Calculated properties

Within PBEsol (partly with r2SCAN force constants) + T-matrix and Boltzmann transport, substitutional beryllium on the silicon site in 4H-CSi (polytype 4H, site Si_h, q = -2, carrier scattering excluded, direction-averaged) (remark: the same calculation in r2SCAN missed its lab check on dopants that give free carriers; the defect's scattering is probably a little low; the change in the bonds probably reaches beyond the atoms calculated) is found to have a threshold defect concentration (lowering the lattice thermal conductivity at 300 K by 10%) of 3.4e+19 cm⁻³ and a threshold defect concentration (lowering the lattice thermal conductivity at 300 K by 50%) of 5.6e+20 cm⁻³.
Substitutional zinc on the gallium site in GaN (q = -1, without phonon-carrier scattering, orientational average) was studied in PBEsol (partly with r2SCAN force constants) + T-matrix and Boltzmann transport (remark: the same calculation in r2SCAN missed its lab check on dopants that give free carriers; the defect's scattering is probably a little low), where its threshold defect concentration (lowering the lattice thermal conductivity at 300 K by 10%) equals 3.7e+19 cm⁻³ and its threshold defect concentration (lowering the lattice thermal conductivity at 300 K by 50%) equals 7.1e+20 cm⁻³.
A vacancy on the In sublattice of AsIn (charge state -3, free-carrier scattering neglected) was studied in HSE06 (partly with r2SCAN force constants) + T-matrix and Boltzmann transport (remark: the same calculation in r2SCAN missed its lab check on dopants that give free carriers; the defect's scattering is probably a little low; from a small supercell, whose images affect the defect strongly; a lower structure may have been missed; this charge state may not be the stable one), where its threshold defect concentration (lowering the lattice thermal conductivity at 300 K by 10%) equals 2.5e+18 cm⁻³ and its threshold defect concentration (lowering the lattice thermal conductivity at 300 K by 50%) equals 3.7e+19 cm⁻³.
Within HSE06 (partly with r2SCAN force constants) + T-matrix and Boltzmann transport, Pb on Mg's site in MgO in Fm-3m (neutral) (remark: the same calculation in r2SCAN missed its lab check) is found to have a threshold defect concentration (lowering the lattice thermal conductivity at 300 K by 10%) of 1.1e+19 cm⁻³ and a threshold defect concentration (lowering the lattice thermal conductivity at 300 K by 50%) of 1.8e+20 cm⁻³.
Within r2SCAN + T-matrix and Boltzmann transport, Zr on B's site in cubic BAs in F-43m (charge +1, Zr relaxed off the site, no free-carrier scattering) (remark: this method missed its lab check on dopants that give free carriers) is found to have a threshold defect concentration (lowering the lattice thermal conductivity at 300 K by 10%) of 2.8e+17 cm⁻³ and a threshold defect concentration (lowering the lattice thermal conductivity at 300 K by 50%) of 2.9e+18 cm⁻³.
Within HSE06 (partly with r2SCAN force constants) + T-matrix and Boltzmann transport, substitutional antimony on the gallium site in corundum-type Ga₂O₃ (q = +2, without phonon-carrier scattering, orientational average) (remark: the same calculation in r2SCAN missed its lab check on dopants that give free carriers; the defect's scattering is probably a little low) is found to have a threshold defect concentration (lowering the lattice thermal conductivity at 300 K by 10%) of 1.8e+20 cm⁻³.
Substitutional bromine in cubic diamond (C) (charge state +1, free-carrier scattering neglected) was studied in PBEsol (partly with r2SCAN force constants) + T-matrix and Boltzmann transport (remark: the same calculation in r2SCAN missed its lab check on dopants that give free carriers; from a small supercell, whose images affect the defect strongly; the force constants are rough), where its threshold defect concentration (lowering the lattice thermal conductivity at 300 K by 10%) equals 1e+18 cm⁻³ and its threshold defect concentration (lowering the lattice thermal conductivity at 300 K by 50%) equals 1.5e+19 cm⁻³.
Fluorine in an interstitial position in GaInO₄Zn in R3m (orientationally averaged, ordered configuration, -1 charge state, without scattering by free carriers) was studied in HSE06 (partly with r2SCAN force constants) + T-matrix and Boltzmann transport (remark: the same calculation in r2SCAN missed its lab check on dopants that give free carriers; the defect's scattering is probably a little low; the real, disordered material conducts heat much less well), where its threshold defect concentration (lowering the lattice thermal conductivity at 300 K by 10%) equals 5e+19 cm⁻³.
Within r2SCAN + T-matrix and Boltzmann transport, substitutional arsenic on the nitrogen site in c-BN (neutral charge state) (remark: this method missed its lab check) is found to have a threshold defect concentration (lowering the lattice thermal conductivity at 300 K by 10%) of 3e+18 cm⁻³ and a threshold defect concentration (lowering the lattice thermal conductivity at 300 K by 50%) of 6e+19 cm⁻³.
Within PBEsol (partly with r2SCAN force constants) + T-matrix and Boltzmann transport, interstitial C in wurtzite AlN in P63mc (charge -2, no free-carrier scattering, averaged over directions) (remark: the same calculation in r2SCAN missed its lab check on dopants that give free carriers; the defect's scattering is probably a little low; from a small supercell, whose images affect the defect strongly) is found to have a threshold defect concentration (lowering the lattice thermal conductivity at 300 K by 10%) of 4.4e+18 cm⁻³ and a threshold defect concentration (lowering the lattice thermal conductivity at 300 K by 50%) of 5.8e+19 cm⁻³.
Within HSE06 (partly with r2SCAN force constants) + T-matrix and Boltzmann transport, substitutional antimony on the silicon site in zinc blende GeSi (modeled as ordered, charge state q = +1, no phonon scattering by electrons or holes) (remark: the same calculation in r2SCAN missed its lab check on dopants that give free carriers; the real, disordered material conducts heat much less well) is found to have a threshold defect concentration (lowering the lattice thermal conductivity at 300 K by 10%) of 2.8e+18 cm⁻³ and a threshold defect concentration (lowering the lattice thermal conductivity at 300 K by 50%) of 6e+19 cm⁻³.
A vacancy on P's site in zinc-blende InP in F-43m (charge +1, no free-carrier scattering) was studied in r2SCAN + T-matrix and Boltzmann transport (remark: this method missed its lab check on dopants that give free carriers; the defect's scattering is probably a little low; a lower structure may have been missed; this charge state may not be the stable one), where its threshold defect concentration (lowering the lattice thermal conductivity at 300 K by 10%) equals 5.7e+17 cm⁻³ and its threshold defect concentration (lowering the lattice thermal conductivity at 300 K by 50%) equals 1.1e+19 cm⁻³.
Within PBEsol (partly with r2SCAN force constants) + T-matrix and Boltzmann transport, substitutional tin on the arsenic site in AsGa (charge state -1, free-carrier scattering neglected) (remark: the same calculation in r2SCAN missed its lab check on dopants that give free carriers; the defect's scattering is probably a little low) is found to have a threshold defect concentration (lowering the lattice thermal conductivity at 300 K by 10%) of 1.9e+19 cm⁻³ and a threshold defect concentration (lowering the lattice thermal conductivity at 300 K by 50%) of 5.1e+20 cm⁻³.
Substitutional boron on the phosphorus site in zinc blende AlP in F4̄3m (charge state -2, free-carrier scattering neglected) was studied in r2SCAN + T-matrix and Boltzmann transport (remark: this method missed its lab check on dopants that give free carriers; the defect's scattering is probably a little low), where its threshold defect concentration (lowering the lattice thermal conductivity at 300 K by 10%) equals 3.2e+19 cm⁻³ and its threshold defect concentration (lowering the lattice thermal conductivity at 300 K by 50%) equals 5.5e+20 cm⁻³.
Within r2SCAN + T-matrix and Boltzmann transport, substitutional chromium on the silicon site in β-N₄Si₃ (uncharged, 2 unpaired electrons per defect, mean over crystal directions) (remark: this method missed its lab check; leaves out scattering by the defect's spin or reorientation; this method makes the pure crystal's conductivity far too high; a defect's relative effect may be much too large) is found to have a threshold defect concentration (lowering the lattice thermal conductivity at 300 K by 10%) of 7.1e+18 cm⁻³ and a threshold defect concentration (lowering the lattice thermal conductivity at 300 K by 50%) of 1.1e+20 cm⁻³.
Within PBEsol (partly with r2SCAN force constants) + T-matrix and Boltzmann transport, Te on Sb's site in zinc-blende GaSb in F-43m (charge +1, no free-carrier scattering) (remark: the same calculation in r2SCAN missed its lab check on dopants that give free carriers; the defect's scattering is probably a little low; the host's gap nearly or wholly closes in this functional) is found to have a threshold defect concentration (lowering the lattice thermal conductivity at 300 K by 10%) of 8.3e+19 cm⁻³.
Interstitial Cu in alpha-Al2O3 in R-3c (charge +1, no free-carrier scattering, averaged over directions) was studied in r2SCAN + T-matrix and Boltzmann transport (remark: this method missed its lab check on dopants that give free carriers; the defect's scattering is probably a little low; rough, as an atom is too loosely held to be harmonic), where its threshold defect concentration (lowering the lattice thermal conductivity at 300 K by 10%) equals 2.9e+19 cm⁻³ and its threshold defect concentration (lowering the lattice thermal conductivity at 300 K by 50%) equals 4.5e+20 cm⁻³.
Within PBEsol (partly with r2SCAN force constants) + T-matrix and Boltzmann transport, interstitial Zn in diamond-cubic Ge in Fd-3m (neutral) (remark: the same calculation in r2SCAN missed its lab check; from a small supercell, whose images affect the defect strongly; the host's gap nearly or wholly closes in this functional; sensitive to a small gap between the defect's levels) is found to have a threshold defect concentration (lowering the lattice thermal conductivity at 300 K by 10%) of 1.1e+19 cm⁻³ and a threshold defect concentration (lowering the lattice thermal conductivity at 300 K by 50%) of 2.3e+20 cm⁻³.
Substitutional carbon in Si (neutral charge state) was studied in HSE06 (partly with r2SCAN force constants) + T-matrix and Boltzmann transport (remark: the same calculation in r2SCAN missed its lab check), where its threshold defect concentration (lowering the lattice thermal conductivity at 300 K by 10%) equals 2.1e+19 cm⁻³ and its threshold defect concentration (lowering the lattice thermal conductivity at 300 K by 50%) equals 4.9e+20 cm⁻³.
Si on Hf's site in monoclinic HfO2 in P21/c (neutral, Si relaxed off the site, averaged over directions) was studied in HSE06 (partly with r2SCAN force constants) + T-matrix and Boltzmann transport (remark: the same calculation in r2SCAN missed its lab check; the host's anharmonic force constants fit less well than usual), where its threshold defect concentration (lowering the lattice thermal conductivity at 300 K by 10%) equals 2.7e+19 cm⁻³ and its threshold defect concentration (lowering the lattice thermal conductivity at 300 K by 50%) equals 4e+20 cm⁻³.
Within r2SCAN + T-matrix and Boltzmann transport, Ge on P's site in zinc-blende GaP in F-43m (charge -1, no free-carrier scattering) (remark: this method missed its lab check on dopants that give free carriers; the defect's scattering is probably a little low) is found to have a threshold defect concentration (lowering the lattice thermal conductivity at 300 K by 10%) of 9.3e+18 cm⁻³ and a threshold defect concentration (lowering the lattice thermal conductivity at 300 K by 50%) of 1.7e+20 cm⁻³.
Within r2SCAN + T-matrix and Boltzmann transport, lithium in an interstitial position in OZn (q = +1, without phonon-carrier scattering, orientational average) (remark: this method missed its lab check on dopants that give free carriers; the defect's scattering is probably a little low) is found to have a threshold defect concentration (lowering the lattice thermal conductivity at 300 K by 10%) of 3.1e+19 cm⁻³ and a threshold defect concentration (lowering the lattice thermal conductivity at 300 K by 50%) of 4.6e+20 cm⁻³.